First-principles data

Formula, System, Functional, Remark, Result
GaN (0001) bearing three Cl atoms for each four Ga atoms of the top layer, "one impact of a neutral 25 eV Ar atom, incident along the normal, aimed at a point 0.1 Å from the middle of the widest gap between the top atoms, trajectory axis 0.89 Å from Ga sitting 0.1 Å below the top and 0.96 Å from N sitting 0.7 Å below the top, slab temperature 0 K", r²SCAN molecular dynamics, "one trajectory, not a mean", "kinetic energy of the remaining atoms at the end of the simulation (312 fs) 7.15 eV; final ΔE_pot (t = 312 fs) 10.99 eV; E_diss (damping into the surrounding solid, end of the 312 fs run) 4.66 eV"
bare Cu(111) surface, "one impact of a neutral 25 eV Ar atom, normal incidence, impact parameters 1.39 Å and 1.43 Å to two topmost Cu atoms, T = 0 K", r²SCAN molecular dynamics, "one trajectory, not a mean", "kinetic energy of the remaining atoms at the end of the simulation (546 fs) 4.01 eV; final ΔE_pot (t = 546 fs) 5.92 eV; E_diss (damping into the surrounding solid, end of the 546 fs run) 13.94 eV"
"reconstructed, unterminated β-Si₃N₄(0001) slab", "one impact of a neutral 50 eV Ar atom, incident at 75° from the normal, on a line that passes 0.98 Å from N at the top and 1.38 Å from Si 0.6 Å below the top, slab at 0 K", r²SCAN molecular dynamics, "one trajectory, not a mean", "kinetic energy of the remaining atoms at the end of the simulation (203 fs) 3.87 eV; final ΔE_pot (t = 203 fs) 4.31 eV; E_diss (damping into the surrounding solid, end of the 203 fs run) 4.24 eV"
"Si(100)-(2×1) bearing one H on each dimer atom, 6.8 per nm² of these then exchanged for Cl", "one impact of a neutral 25 eV Ar atom, normal incidence, impact parameter 1.95 Å to Cl (1.9 Å above the top) and 1.23 Å to Si (2.5 Å below the top), slab at 0 K", r²SCAN molecular dynamics, "one trajectory, not a mean", "kinetic energy of the remaining atoms at the end of the simulation (700 fs) 4.67 eV; final ΔE_pot (t = 700 fs) 7.76 eV; E_diss (damping into the surrounding solid, end of the 700 fs run) 11.59 eV"